Calculated properties

Compound & Symmetry & System & Theory & Remark & Result \\
\hline
fluorinated (001)-oriented m-HfO₂ slab with 7.6 bridge-bonded F atoms per nm² & - & B atom (in B2H6; bonded to 4 H, and to Hf of the surface) of reacted B2H6 (rearranged), coverage 0.95 per nm² & r2SCAN+rVV10 & one of several forms of this termination; the surface is metastable, as it has a lower form; other products may be lower & shortest bond length B-H 1.19 Å; longest bond length B-H 1.29 Å; bond length B-Hf (to the surface) 2.69 Å; height above the adsorbate-free surface's top heavy atom 1.5 Å \\
GB diffusion of O in the Σ5 (310)[001] symmetric tilt GB of fcc Ir & - & - & r²SCAN & this method missed its lab check & migration barrier of the interstitial O (along [001]) 1.42 eV; migration barrier of the interstitial O (along [1-30]) 1.03 eV \\
a-In–Ga–Zn–O with cation ratio In:Ga:Zn = 10:1:1 & - & nearest metal to an H on metal at an O vacancy holding one H (charge -1; with two electrons trapped on metals) & HSE06 on r2SCAN geometries & such values missed their lab check, which had only other elements; a learned potential made the glass; most sites may ionize in a larger cell; some sites aren't minima in HSE06; some sites include a lasting rearrangement of the glass; most sites are probably less stable than at charge +1 & size of the quadrupole coupling C_Q of ¹¹⁵In (mean over 17 sites where that is In) 257 MHz; size of the quadrupole coupling C_Q of ¹¹⁵In (lowest of 17 sites where that is In) 73 MHz; size of the quadrupole coupling C_Q of ¹¹⁵In (highest of 17 sites where that is In) 461 MHz; scatter (1σ) of the size of the quadrupole coupling C_Q of ¹¹⁵In (over 17 sites where that is In) 109 MHz; size of the quadrupole coupling C_Q of ¹¹⁵In (mean over the 11 sites where it's bonded to 4 O and 1 H) 264 MHz; size of the quadrupole coupling C_Q of ¹¹⁵In (mean over the 6 sites where it's bonded to 5 O and 1 H) 245 MHz \\
alpha-Ga2O3 & R-3c & Se on O's site, with the pure elements as reservoirs & rev-vdW-DF2 with HSE06 band edges & not checked against measurements & formation energy with Fermi level in mid gap 6.42 eV; most stable charge with Fermi level in mid gap 0.00 e \\
free-standing ZrO₂ slab (parent phase: monoclinic P21/c, orientation: (-111), cation layers: 6) & - & bare, doped with 1 Si for Zr per 44 Å² cell, dopants in the second cation layer & r2SCAN+rVV10 & not checked against measurements & mean change on doping in the bond vectors of cation layer 1 (counted from the face near the dopants) 0.26 Å; mean change on doping in the bond vectors of cation layer 2 (counted from the face near the dopants) 0.38 Å; mean change on doping in the bond vectors of cation layer 3 (counted from the face near the dopants) 0.07 Å; mean change on doping in the bond vectors of cation layer 4 (counted from the face near the dopants) 0.03 Å; mean change on doping in the bond vectors of cation layer 5 (counted from the face near the dopants) 0.01 Å; mean change on doping in the bond vectors of cation layer 6 (counted from the face near the dopants) 0.01 Å \\
BeO & No. 186 & wurtzite structure, in tension along [10-10], other stresses relaxed & r²SCAN & - & volume change (at 13.2% tensile strain) 9.2 %; volume change (at 14.1% tensile strain) 10.0 %; volume change (at 14.6% tensile strain) 10.5 %; volume change (at 14.8% tensile strain) 10.8 %; volume change (at 15% tensile strain) 11.1 % \\
a-InGaZnO₄ surface, OH coverage 6.9 nm⁻² & - & reaction O-Zr(C5H5)(NMe2)2* + H2O → O-Zr(C5H5)(NMe2)(OH)* + HNMe2 (co-reactant's ligand exchange; following O-H* + ZrCp(NMe2)3 → O-Zr(C5H5)(NMe2)2* + HNMe2; the grafted Zr is bonded to two O of the surface), 1.16 nm² cell & transition-state theory on HSE06-D3(BJ)//r2SCAN+rVV10 & r2SCAN+rVV10 missed its lab check on barriers; a higher saddle may lie on the way; a lower path may exist; one patch of a glass that a learned potential made; the products lie above the transition state; the saddle may be that of another motion & log10 of the rate of crossing the barrier in s⁻¹ (from the gas at 1 Torr, per free site, 200 °C) 3.2; log10 of the rate of crossing the barrier in s⁻¹ (from the gas at 1 Torr, per free site, 300 °C) 3.1; log10 of the rate of crossing the barrier in s⁻¹ (from the gas at 1 Torr, per free site, 400 °C) 3.0; log10 of the rate constant of crossing the barrier in s⁻¹ (from the adsorbed state, 100 °C) 3.0; log10 of the rate constant of crossing the barrier in s⁻¹ (from the adsorbed state, 200 °C) 5.2; log10 of the rate constant of crossing the barrier in s⁻¹ (from the adsorbed state, 300 °C) 6.6 \\
wurtzite CdS & P63mc & interstitial Pt, with the pure elements as reservoirs & r2SCAN+rVV10 with HSE06 band edges & a lower state may be missing; not checked against measurements & formation energy with Fermi level in mid gap 1.84 eV; most stable charge with Fermi level in mid gap 0.00 e \\
reaction Ni(CH2CHCH2)Cp(g) + 3 Al(CH3)3(g) → NiAl(s) + Al(CH3)2Cp(g) + Al(CH2CHCH2)(CH3)2(g) + 5 CH3(g) & - & - & r2SCAN+rVV10//rev-vdW-DF2 & this method missed its lab check, putting depositions too far uphill & electronic reaction energy 5.87 eV; reaction free energy with each gas at 1 bar (200 °C) 3.60 eV; reaction free energy with each gas at 1 bar (300 °C) 3.21 eV; reaction free energy with each gas at 1 bar (400 °C) 2.81 eV \\
bare, unpassivated (10-10) GaN & - & surface Ga atom (bonded to 3 N, and to Mo of the adsorbate; level with the adsorbate-free surface's top heavy atom) beside intact adsorbed Mo(CO)6, coverage 1.01 per nm² & HSE06 ΔSCF on r2SCAN+rVV10 geometries & its lab check passed, but had no case like this & core-level Ga 2p3/2 binding-energy shift (relative to the substrate's own line) 1.05 eV \\
amorphous Ga-Zn oxide (Ga:Zn = 1:5) & - & Ga atom (bonded to 4 O; 3.45 Å from the defect) at an O vacancy (charge 0; the missing O was bonded to 2 Ga and 1 Zn; nearest metals Ga at 1.3 Å, Ga at 1.5 Å, Zn at 2.6 Å, Zn at 3.1 Å and Zn at 3.1 Å) & LAK on r2SCAN geometries & such values missed their lab check; a learned potential made the glass; the sign means little, as η is near 1 & quadrupole coupling C_Q of ⁷¹Ga -13.9 MHz \\
8-formula-unit CaTiO₃ perovskite supercell with 4 Na substituted for Ca and 4 Nb for Ti & - & one quasi-random cell, stress-free, space group P1, pseudocubic axes a ≤ b ≤ c & r2SCAN+rVV10 & not checked against measurements; the perovskite cell's tilts and polarity may come from its cation order; includes local shifts around the defects & mean polar displacement of Ti along a 0.002 Å; mean polar displacement of Ti along b 0.022 Å; mean polar displacement of Ti along c 0.110 Å \\
ZrS₂ monolayer capped by HfSSe (Se-Hf-S from the bottom), with the cap layer shifted 7/12 of the long in-plane cell diagonal from AbC CbA stacking & - & sites lettered from the bottom, anions in capitals, strained to a common lattice, AbC AcB is at 1/3 & r2SCAN+rVV10 & not checked against measurements & energy relative to AbC AcB stacking 10.28 meV per unit cell; interlayer spacing between the facing atomic planes 3.189 Å; electrostatic potential step (vacuum above minus below) 35.6 mV \\
Si vacancy near the HfO₂/Si(001) interface & - & 0.3 Å into the Si from interface 2, the lower (001) face of Si against HfO2, at a site bonded to 2 O + 2 Si, Fermi level at the VBM of Si, against Si & r²SCAN & one site in one model; not converged with the cell's size; not checked against measurements & formation energy (charge -3) 5.08 eV \\
fluorinated bixbyite Y₂O₃(111) at a bridging F coverage of 3.1 nm⁻² & - & Mo atom (in ClMoO2; bonded to 2 O and Cl, and to O of the surface) of reacted MoO2Cl2 (split into ClMoO2 (on O and Y) and Cl (on Y)), coverage 0.52 per nm² & r2SCAN ΔSCF on r2SCAN+rVV10 geometries & not checked against measurements; other products may be lower; less sure, as electrons probably drifted into a level that the hole pulls down; less sure for a transition metal in a compound & core-level Mo 3d5/2 binding-energy shift (relative to Mo bonded to 2 O and 2 Cl in gaseous MoO2Cl2) -2.28 eV; final-state (screening) part of the Mo 3d5/2 shift (relative to Mo bonded to 2 O and 2 Cl in gaseous MoO2Cl2) -1.63 eV \\
alpha-Al₂O₃ & - & yttrium replacing aluminum paired with interstitial oxygen, charge +1, spin 1/2, about C1 symmetry, nucleus: O with 3 Al at 1.85 to 1.98 Å and 1 Y at 2.31 Å, 3.34 Å from the atom with the most spin & r2SCAN on HSE06 geometries & in a test radical the isotropic part was over 25% off the all-electron value & isotropic ¹⁷O hyperfine coupling a -15.8 MHz; axial ¹⁷O hyperfine coupling b (A∥ = a + 2b) -10.6 MHz \\
a Ge vacancy near the interface of SiO2 on Ge(001) & - & 4.9 Å into the Ge from interface 1, at a site bonded to 4 Ge & TASK & one site in one model; one charge is only metastable; not converged with the cell's size; the same calculation in HSE06 missed its lab check & transition level above valence band of Ge (+1/0) -0.41 eV; transition level above valence band of Ge (0/-1) -0.03 eV \\
cobalt interstitial in amorphous Ta₃N₅ & - & charge +3, Fermi level at mid-gap, mean over cells' lowest sites & PBEsol on r2SCAN geometries & not checked against measurements; a learned potential made the glass; the glass settled further in some cells & solution energy (against bulk Co) -1.04 eV; solution energy (against a free Co atom) -6.86 eV \\
bare TiN(100) & - & Hf atom (in C4H12HfN2; bonded to 2 N, and to N of the surface) of the adsorbed product of the step Hf(NMe2)3* → Hf(NMe2)2* + NMe2* (earlier: Hf(NMe2)4 dissociates at its bond to NMe2), coverage 0.86 per nm² & PBEsol ΔSCF on r2SCAN+rVV10 geometries & not checked against measurements; the program warned about the relaxation's electronic state; the product may have lower forms; less sure for a transition metal in a compound & core-level Hf 4f7/2 binding-energy shift (relative to Hf bonded to 4 N in gaseous Hf(NMe2)4, after adding the adsorbate-free surface's work function) -2.32 eV \\
Al–I bond cleavage in surface-bound Al(CH₃CH(CH₂)CH₃)3I, giving adsorbed Al(CH₃CH(CH₂)CH₃)3 and adsorbed I, on Al/Cu-terminated η2-CuAl(001) (lattice axes b < c < a) & - & - & harmonic transition-state theory on rev-vdW-DF2 & this method missed its lab check on barriers; a pose with a barely broken bond is lower & log10 of the backward rate constant in s⁻¹ (300 °C, per site at unit coverages) 7.9 \\
gaseous Si(O)H2 & - & name: dihydridooxosilicon & binary-encounter-Bethe (BEB) theory on G0W0 levels//ωB97X-D3(BJ) & not checked against measurements & electron energy at the peak of the ionization cross section 74 eV \\
a-SiO₂ surface at a coverage of 4.1 OH/nm² & - & band of the bend of OH bonded to Si (mixed with the motion of the slab's own bonds; the 3rd highest in wavenumber of 3 such; one mode per cell) at the reacting site before the step O-H* + SiMe3(OEt) → O-SiMe2(OEt)* + CH4, 1.5 nm² cell & rev-vdW-DF2 & not checked against measurements; one small patch, and a learned potential made the glass; less sure, as it couples to atoms that were held & infrared intensity (per cell, field normal to the surface) 15 km/mol \\
amorphous GaZnO_x (Ga/Zn = 1/1) & - & Zn atom (bonded to 4 O; 3.81 Å from the defect) at an O vacancy (charge +2; the missing O was bonded to 2 Ga and 1 Zn; nearest metals Zn at 1.5 Å, Ga at 2.1 Å, Ga at 2.9 Å, Zn at 3.1 Å and Ga at 3.3 Å) & LAK on r2SCAN geometries & such values missed their lab check; a learned potential made the glass; includes a lasting rearrangement of the glass & quadrupole coupling C_Q of ⁶⁷Zn 31.2 MHz \\
lone W adatom on an Au-doped W(110) surface (1/4 of top-layer sites substituted) & - & - & GGA-PBEsol & the same calculation in r2SCAN+rVV10 missed its lab check on metal adatoms; the added element's arrangement is assumed & adsorption energy from the free atom (negative if bound) -7.636 eV \\
tantalum at a Σ7 (321)[-111] symmetrical tilt grain boundary in face-centered cubic rhodium & - & substituting for Rh, 1.23 solute atoms per nm² & PBEsol + Landauer transport & the same calculation in r2SCAN missed its lab check on pure metals' clean boundaries; may not be converged & specific resistance added to the clean boundary's 0.030 fΩ m²; specific resistance 0.537 fΩ m²; mean electron reflection probability 55.2 %; Landauer conductance per area 1.028 ×10¹⁵ S/m² \\
second transition state in the aqueous cleavage of the Si-F bond of Si(OH)3-F by acid hydrolysis with H3O⁺ & - & 6 further explicit waters, etchant at 1 mol/L, associative path; at this point: H transfer & B3LYP-D4/C-PCM & - & Si-F distance (bond to the leaving group) 1.757 Å; magnitude of the imaginary frequency 553 cm-1 \\
aqueous In(OH)₂(H₂O)-AsH₂ + HF reaction (In–As cleavage, InAs cluster model) & - & 6 further explicit waters, etchant at 1 mol/L, a path on which the metal first binds the new group & ωB97M-V/C-PCM//B3LYP-D4 & this method missed its lab check; includes the metal's uptake of water; the metal may hold too few waters & Gibbs energy of the product complex relative to the separated reactants (25 °C) -19.6 kJ/mol \\
rutile SnO2 & P42/mnm & N on O's site next to Zn on Sn's site, charge +2, spin 1/2, about C1 symmetry, nucleus: O with 1 N at 1.36 Å and 2 Sn at 2.21 to 2.26 Å, 1.36 Å from the atom with the most spin & r2SCAN on HSE06 geometries & - & quadrupole coupling eQVzz/h of ¹⁷O -12.1 MHz; net spin on the atom (in its Voronoi cell) 0.083 electrons \\
polar orthorhombic (Pca21) HfO₂ with Al on 6.25% of the cation sites and Nb on 6.25% of the cation sites & - & clamped to the polar phase's (001) plane at 0% biaxial strain, in its own lowest orientation, one quasi-random Hf28Al2Nb2O64 cell & r2SCAN+rVV10 & - & volume per cation site 32.72 Å³; mean in-plane stress (positive if tensile) 0.0 GPa \\
Ge3N4 & P63/m & β-Si3N4-type structure, in tension along [2-1-10], other stresses relaxed & r²SCAN & - & true tensile stress (at 1% tensile strain) 2.04 GPa; true tensile stress (at 2.5% tensile strain) 5.75 GPa; true tensile stress (at 5% tensile strain) 11.7 GPa; true tensile stress (at 7.5% tensile strain) 17.7 GPa; true tensile stress (at 10% tensile strain) 23.6 GPa; true tensile stress (at 12.5% tensile strain) 28.9 GPa \\
reaction Mo(N(CH3)2)4(g) + 2 SiH4(g) → MoSi2(s) + 4 HN(CH3)2(g) + 2 H2(g) & - & - & CCSD(T) with measured sublimation enthalpies and rev-vdW-DF2's formation energy of the solid & - & reaction enthalpy at 298 K -4.09 eV \\
added oxygen atom in amorphous Ni₆₀Nb₄₀ & - & in one cell, at the highest saddle of the easiest endless path, with nearby atoms Ni 1.89, Nb 2.02, Nb 2.03, Ni 2.17, Nb 2.29, Nb 2.57 Å away & r²SCAN & a learned potential made the glass & Bader charge of O -1.24 e; rough partial volume of O 7.5 Å³; largest displacement of a host atom (one of Ni) 0.48 Å \\